Simulation summary

HISS run on YCu4Zn2 (space group I4/mmm), (100) surface plane, t_film = 15.9 Å finished: theoretical VBM–CBM gap = 0.00 eV
rev-vdW-DF2 run on Be4B (space group P4/nmm), (100) surface, 5.0 Å film finished: density of electronic states g(E) within roughly 0.2 eV on either side of the Fermi level = 0.240 states/eV per atom
DFT-PBEsol run on Co3Sn2Se2 (space group R-3m), Te-for-Se substitution, 1 out of 8 (remark: doubtful: the smearing may have much effect on the result) finished: net spin magnetic moment per cell = 3.198 μ_B, largest single-site spin moment (m_max) = 0.285 μ_B
HSEsol run on NiCuAl (space group Cmcm), (010) surface plane, t_film = 5.9 Å (remark: doubtful: it includes the strain energy of another functional's geometry) finished: surface energy = 2.18 J/m²